Simulation summary

Pb2TlF5 (I4/mmm)
functional: r2SCAN+rVV10
volume: 17.6 Å³ per atom